Q³ α-cristobalite SiO2(101) surface (4.9 SiOH nm⁻²), band of the antisymmetric O-C stretch of CH bonded to two O (one mode per cell) at the reacting site after the step O-HfCl3* + HCOOH → O-HfCl2(O2CH)* + HCl (earlier: HfCl4 binds at O-H and loses Cl as HCl), 1.6 nm² cell by GGA-PBEsol (remark: such values missed their lab check in r2SCAN+rVV10; another conformer than in r2SCAN+rVV10; the product may have lower forms) -> harmonic wavenumber 1564 cm-1